First-principles data

| Crystal | Space group | System | experimental value | Theory | Remark | Result |
|---|---|---|---|---|---|---|
| Sc3Co2Ge3 | Cmcm | - | - | DFT (PBE) | - | ΔEf -0.74 eV atom⁻¹ |
| K₂TiAt₆ | No. 14 | nonmagnetic calculation | - | r²SCAN+rVV10 | - | theoretical smallest valence-to-conduction band separation at the same k-point 0.96 eV |
| Mg₅CdS₆ | No. 146 | - | - | r²SCANh | - | mean atomic volume 23.0 A^3/atom |
| Cs13Au4Bi3 | R3 | - | - | DFT (PBE) | - | ΔEf -0.33 eV atom⁻¹ |
| SnWO₄ | No. 141 | - | SnWO4 (β (cubic), P213): band gap = 2.7 eV (direct, approximate) | DFT (r2SCAN) | - | theoretical smallest valence-to-conduction band separation at the same k-point 2.77 eV |
| Th₃Ni₃As₄ | No. 220 | - | - | hybrid DFT (HSE06) | - | theoretical band gap Eg 1.42 eV |
| alpha-NaFeO₂ | No. 166 | - | formation enthalpy = -698 kJ/mol, or -1.81 eV/atom (trigonal, 298 K) | r²SCAN+U | - | ΔEf -1.80 eV atom⁻¹ |
| Cu2FeHfS4 | P-4m2 | - | - | DFT (r2SCAN) | the magnetic order is undecided | magnetic moment 0.04 μ_B/atom |
| Cs₂AcBr₅ | No. 11 | - | - | r²SCAN+rVV10 | - | mass per unit volume 4.31 g/cm³; formation energy ΔEcp relative to the most competing phases 56 meV/atom; cohesive energy (E_coh) 3.80 eV atom⁻¹ |
| TlAg2AuS2 | C2/m | - | - | r²SCAN+rVV10 | - | ΔEf -0.18 eV atom⁻¹ |
| Au2V2F15 | P-1 | - | - | r²SCAN+U | - | mass per unit volume 4.67 g/cm³; formation energy ΔEcp relative to the most competing phases 44 meV/atom |
| ScCoBe₄ | No. 65 | - | - | DFT (r2SCAN) | - | largest local moment 1.19 μB; magnetisation μ0M 0.16 T; spin polarization ratio at the Fermi energy (absolute value) 10 %; ferromagnetic stabilization energy relative to the lowest competing magnetic order 8 meV per magnetic atom |
| Ca₂YNbO₆ | No. 148 | - | - | r²SCANh | - | ΔEf -3.38 eV atom⁻¹ |
| Mg3Ni2F12 | R3 | - | - | r²SCAN+U | - | ΔEf -2.87 eV atom⁻¹ |
| Ba2Pt3O8 | R-3m | - | - | DFT (PBE) | - | ΔEf -1.27 eV atom⁻¹ |
| SrLaCuCoO₅ | No. 99 | - | - | r²SCAN linear response, mean field | - | linear-response MFA antiferromagnetic transition temperature T_N 893 K |